First-principles data

| Crystal | Symmetry | System | Method | Result |
|---|---|---|---|---|
| KTP-type RbTiPO5 | - | under an applied pressure of 10 GPa | PBEsol | longest P bond length in the first coordination shell 1.544 Å; dilatation ΔV/V -9.322 % |
| C2H8FN4O4P | Cc | -2.4% [001] uniaxial strain | HSE06+D3 | longest P bond length in the first coordination shell 1.572 Å; average Poisson strain 0.569 % |
| tantalum monophosphide | Cmcm | (001) plane strained biaxially by -2% | r²SCAN | longest P bond length in the first coordination shell 2.737 Å; ε_zz (z normal to the (001) plane) 0.595 % |
| C2Cl4N3P | Cmcm | (001) plane strained biaxially by -0.5% | HSE06+D3 | longest P bond length in the first coordination shell 1.608 Å |
| BaSi7P10 | P1 | (001) plane strained biaxially by +0.8% | HSE06 | longest P bond length in the first coordination shell 2.313 Å; ε_zz (z normal to the (001) plane) -0.362 % |
| ordered GaP0.2As0.8 | Imm2 | (001) plane strained biaxially by +3% | r²SCAN | longest P bond length in the first coordination shell 2.425 Å; ε_zz (z normal to the (001) plane) -2.627 % |
| zinc diphosphide | Pna21 | under an applied pressure of 5 GPa | HSE06 | longest P bond length in the first coordination shell 2.358 Å; dilatation ΔV/V -5.757 % |
| CoRh3Bi4P4 | P1 | (100) plane strained biaxially by -2% | r²SCAN | longest P bond length in the first coordination shell 2.351 Å; ε_zz (z normal to the (100) plane) 1.086 % |
| Ca5Ga2P4 | Cmce | under an applied pressure of 8 GPa | r²SCAN | longest P bond length in the first coordination shell 2.739 Å; dilatation ΔV/V -15.22 % |
| C2H4P4 | Cc | at 1.5 GPa | HSE06+D3 | longest P bond length in the first coordination shell 2.096 Å; dilatation ΔV/V -16.32 % |
| In3Ga2P2As3 | Imm2 | -1.2% biaxial strain in the (010) plane | HSE06 | longest P bond length in the first coordination shell 2.549 Å; ε_zz (z normal to the (010) plane) 0.938 % |
| CaSiP2O8 | C2/c | -3.6% [001] uniaxial strain | r²SCAN | longest P bond length in the first coordination shell 1.552 Å; average Poisson strain 0.665 % |
| Li5PS4Cl2 | Amm2 | -3% [010] uniaxial strain | PBEsol | longest P bond length in the first coordination shell 2.055 Å; average Poisson strain 0.903 % |
| Ba2InSbP | P21/m | under an applied pressure of 1 GPa | r²SCAN | longest P bond length in the first coordination shell 2.505 Å; dilatation ΔV/V -3.409 % |
| C20H20F6O4PS12 | P-1 | under an applied pressure of 6 GPa | r2SCAN+D3(BJ) | longest P bond length in the first coordination shell 1.620 Å; dilatation ΔV/V -19.16 % |
| Ga5N2P2As | Imm2 | -2% [010] uniaxial strain | r²SCAN | longest P bond length in the first coordination shell 2.311 Å; average Poisson strain 0.530 % |
| CrV3P4 | Pm | +1% biaxial strain in the (001) plane | r²SCAN | longest P bond length in the first coordination shell 2.847 Å; ε_zz (z normal to the (001) plane) -0.662 % |
| InGa2AlP2N2 | P2 | -2% uniaxial strain along [010] | r²SCAN | longest P bond length in the first coordination shell 2.426 Å; average Poisson strain 0.681 % |
| B3N2P | Fmm2 | under an applied pressure of 1 GPa | r2SCAN+D3(BJ) | longest P bond length in the first coordination shell 1.853 Å; dilatation ΔV/V -3.168 % |
| In4N3P | Cm | (001) plane strained biaxially by +0.8% | r²SCAN | longest P bond length in the first coordination shell 2.481 Å; ε_zz (z normal to the (001) plane) -0.732 % |
| CrRuP | Pnma | - | r²SCAN | longest P bond length in the first coordination shell 2.665 Å |
| Ba4RhP | C2/m | (001) plane strained biaxially by -1.6% | r²SCAN | longest P bond length in the first coordination shell 3.146 Å; ε_zz (z normal to the (001) plane) 0.948 % |
| InGa5P2As4 | Pm | (001) plane strained biaxially by +1.2% | HSE06 | longest P bond length in the first coordination shell 2.549 Å; ε_zz (z normal to the (001) plane) -0.539 % |
| POCl3 | Pmn21 | under an applied pressure of 3 GPa | HSE06+D3 | longest P bond length in the first coordination shell 1.452 Å; dilatation ΔV/V -23.02 % |